DFT results

Calculations on a Ga vacancy defect in chalcopyrite GaAlN$_2$ with hybrid DFT (HSE06) yield a transition level above valence band (-2/-3) of 2.87 eV and a transition level below conduction band (-2/-3) of 1.36 eV.

With r²SCAN with HSE06 band edges, we obtain for Eu incorporated on the Cu sublattice in Cu$_2$TiTe$_3$ (C2/m) (lattice site 4i, frac. coords [0.29, 0, 0.57]) (remark: further charges may be stable) a transition level above valence band (+1/0) of 0.38 eV and a transition level below conduction band (+1/0) of 0.02 eV.

Calculations on interstitial N in Ba2VN3 (Cmce) with r²SCAN with HSE06 band edges (remark: further charges may be stable) yield a transition level above valence band (0/-1) of 1.73 eV and a transition level below conduction band (0/-1) of 0.67 eV.

With r²SCAN with HSE06 band edges, we obtain for Mg incorporated on the Al sublattice in Zn$_2$AlO$_2$N (Cmc2$_1$) (remark: further charges may be stable) a transition level above valence band (0/-1) of 1.44 eV and a transition level below conduction band (0/-1) of 1.87 eV.